Calculated properties

Rh2Pd (P-3m1), point defect Au(Pd), 1/9 substitution; r2SCAN+SOC; DOS within ~0.4 eV of EF: 1.518 states/eV per atom
SrPdZnGa2 (I-4m2), neutral point defect V(Pd), 25 atoms/cell; r²SCAN; DOS within ~0.4 eV of EF: 0.454 states/eV per atom
Ba2Ru7O18 (P-1), point defect Au(Ru) (site 4 of 4), 1/7 substitution; r2SCAN+D3(BJ)-ATM (remark: doubtful: it includes the strain energy of another functional's geometry); substitution energy E_sub: 3.9 eV
Ca6Sc2N2BiSb3 (C2); PET-OMat-S (machine-learned potential); cell volume per atom: 25 Å3/atom
Zr2PtGa2 (P4/mbm), neutral point defect Zr(Ga), 30 atoms/cell; HSE; DOS within ~0.4 eV of EF: 0.343 states/eV per atom
In5P2Sb3 (Immm), (010) surface, 5.8 Å film; r²SCAN; average distance from each atom to its closest neighbor: 2.776 Å; vertical distance between the film's topmost and bottommost nuclei: 4.549 Å; shortest interatomic distance: 2.619 Å
Cd5HgSe6 (P31m), Zn substituting for Cd (site 2 of 2), 1 in 15; HSE; calculated largest spacing between adjacent energy levels near the Fermi level: 1.327 eV; calculated energy separation between the highest filled and lowest empty states: 1.327 eV
Na4FeO3 (Cc), neutral point defect V(Na) (site 1 of 4), 32 atoms/cell; HSE (remark: doubtful: the run may have ended in a false, metastable or unconverged electronic or spin state); calculated largest spacing between adjacent energy levels near the Fermi level: 0.728 eV; calculated energy separation between the highest filled and lowest empty states: 0.343 eV; M_tot per cell: 15 μB